compound  space group  case  method  remark  energy of defect formation with the Fermi level at the gap centre [eV]
CdPtGeO5  C2/c  O vacancy, site 8f at 0.11 0.21 0.62, in equilibrium with the phases into which the crystal would decompose  r²SCAN with HSE06 band edges  further charges may be stable  2.40
Ag1 In3 P2 Se2  P-4m2, No. 115  missing P atom, optimal growth conditions for forming the defect  r²SCAN+rVV10 with HSE06 band edges  further charges may be stable  2.40
CdSnAsP  I212121  P on As's site, in the growth that favours it most  r²SCAN+rVV10 with HSE06 band edges  -  0.01
Be1 Cd3 Te4  P-43m, No. 215  H interstitial, optimal growth conditions for forming the defect  r²SCAN+rVV10 with HSE06 band edges  -  1.77
B-tantalum pentoxide  -  Na dopant on a Ta site, optimal growth conditions for forming the defect  r²SCAN with HSE06 band edges  -  4.18
Ga4 Hg1 Sb4 Te1  R3m, No. 160  O dopant on a Sb site, under growth conditions most conducive to the defect, on the 3a site at (0, 0, 0.05)  r²SCAN+rVV10 with HSE06 band edges  further charges may be stable  2.35
Er1 F1 Mo1 O4  P2_1/c, No. 14  Co dopant on a Mo site, optimal growth conditions for forming the defect  r²SCAN with HSE06 band edges  -  4.24
Cu2HgGeTe2Se2  C2  Te vacancy, in the growth that favours it most  r²SCAN+rVV10 with HSE06 band edges  -  1.55